We ran PET-OMAD-S (machine-learned potential) on SrMg2N2 [P-3m1] ((0001)-plane biaxial strain: +1.6%, cell clamped out of plane) and found that its energy relative to the unstrained cell is 5.424 meV/atom and its mean in-plane stress, positive in tension is 3.720 GPa.
When zinc telluride (ZnTe) is calculated with DFT (r2SCAN), the computed band gap is 1.90 eV. As measured, ZnTe (F-43m) has a band gap of 2.25 eV (sphalerite, at Γ).
When TiTaAl2 [P4/mmm] is calculated with DFT (PBEsol) (remark: without LO-TO splitting), the highest zone-center phonon is 311 cm⁻¹.
When Ca4SO3 [Pm-3m] is calculated with DFT (PBEsol), the computed band gap is 2.76 eV.
When Cu3Au-type AuAg3 is calculated with DFT (PBEsol), the formation energy is -0.04 eV per atom.
We ran DFT (r2SCAN) on rocksalt scandium arsenide (external pressure of 15 GPa) and found that its density of states within about 0.2 eV of the Fermi level is 0.112 states/eV per atom.
We ran PBEsol on HSE06 bands with spin–orbit coupling on zincblende cadmium sulfide (-2.4% equibiaxial strain in (001)) and found that its electron mobility at 300 K (mean over directions) is 387.6 cm²/(V s), its electron mobility at 300 K (in the strained plane, on average) is 384.1 cm²/(V s), its electron mobility at 300 K (normal to the strained plane) is 394.5 cm²/(V s), its hole mobility at 300 K (mean over directions) is 39.98 cm²/(V s), its hole mobility at 300 K (in the strained plane, on average) is 40.81 cm²/(V s) and its hole mobility at 300 K (normal to the strained plane) is 38.31 cm²/(V s). In the lab, unstrained CdS (hexagonal, P63mc) shows a hole mobility of 50 cm²/(V s) (300 K, highest reported). In the lab, unstrained CdS (sphalerite, F-43m) shows an electron mobility of 20 cm²/(V s).
When LaYCu2O4 [P2/m] is calculated with DFT (PBEsol) (remark: doubtful: it relaxed to a cell whose proportions differ from the given one's by over 8%), the computed band gap is 2.21 eV.
When Mg3ZnO4 [I4/mmm] (+1.2% equibiaxial strain in (001)) is calculated with DFT (PBEsol), the bulk modulus is 155 GPa.
We ran GLLB-SC on AlBAs2 [R3m] and found that its hole mass (harmonic mean over directions) is 0.238 m_e.
We ran optB88-vdW on LiScS2 [R-3m] (external pressure of 8 GPa) and found that its hole mass (harmonic mean over directions) is 0.750 m_e.
When indium antimonide (InSb) (external pressure of 6 GPa) is calculated with DFT (LDA) (remark: doubtful: the gap is so narrow that the bands may be crossed or inverted), the computed smallest direct gap is 0.094 eV. When InSb (sphalerite, F-43m) at ambient pressure is measured, the band gap is 0.18 eV (at Γ).
We ran DFT (PBEsol) on cubic perovskite potassium magnesium chloride (remark: without LO-TO splitting) and found that its highest zone-center phonon is 292 cm⁻¹.
When delta-titanium hydride (external pressure of 2 GPa) is calculated with DFT (PBEsol), the density of states within about 0.2 eV of the Fermi level is 0.554 states/eV per atom, the mean Fermi velocity is 1.969 10⁵ m/s, the Drude plasma energy (mean over directions) is 2.979 eV and the resistivity times mean free path, ρλ (mean over directions) is 10.61 10⁻¹⁶ Ω m².
We ran DFT (PBE) on InAlNSb [P3m1] (remark: doubtful) and found that its density of states within about 0.2 eV of the Fermi level is 0.193 states/eV per atom and its mean Fermi velocity is 5.148 10⁵ m/s.
When TaW2N3 [P-62m] is calculated with DFT (PBEsol), the lattice constant a is 4.977 Å, the lattice constant c is 2.863 Å, the density is 15.97 g/cm³ and the mean distance to the nearest neighbour is 2.190 Å.
When AlTiC2 [R-3m] is calculated with DFT (PBEsol), the resistivity times mean free path, ρλ (mean over directions) is 8.465 10⁻¹⁶ Ω m², the resistivity times mean free path, ρλ (in the basal plane) is 7.239 10⁻¹⁶ Ω m², the resistivity times mean free path, ρλ (along c) is 12.80 10⁻¹⁶ Ω m², the Poisson's ratio (Hill average) is 0.309, the longitudinal speed of sound in a polycrystal is 9.273 km/s and the transverse speed of sound in a polycrystal is 4.876 km/s.
We ran DFT (PBEsol) on HfRuPtSi2 [I-4m2] and found that its density is 11.59 g/cm³, its mean distance to the nearest neighbour is 2.455 Å, its lattice constant a is 3.929 Å, its lattice constant c is 9.854 Å and its mean distance from the Pt site to its 4 nearest neighbours is 2.373 Å.
When rhombohedral Sb [R-3m] (at 1.5 GPa) is calculated with PBE+SOC (remark: doubtful), the density of states within about 0.2 eV of the Fermi level is 0.068 states/eV per atom.
We ran SevenNet-0 (machine-learned potential) on HfSiC2 [P3m1] and found that its volume is 12.9 Å³ per atom.
We ran DFT (PBE) on fluoroperovskite cesium calcium fluoride and found that its volume is 19.2 Å³ per atom.
We ran PBE+D3(BJ) on AgIn3 [P-6m2] (remark: doubtful: it includes the strain energy of another functional's geometry) and found that its formation energy is 0.03 eV per atom.
When B2AlSb3 [I-4m2] is calculated with DFT (PBEsol) (remark: without LO-TO splitting), the highest zone-center phonon is 562 cm⁻¹.
When CdBeSSe [P3m1] is calculated with PET-OMat-S (machine-learned potential), the shear modulus (Hill average) is 26.69 GPa, the Young's modulus (Hill average) is 69.58 GPa, the elastic constant C11 is 87.46 GPa, the elastic constant C12 is 37.99 GPa, the elastic constant C13 is 37.20 GPa and the elastic constant C33 is 143.1 GPa.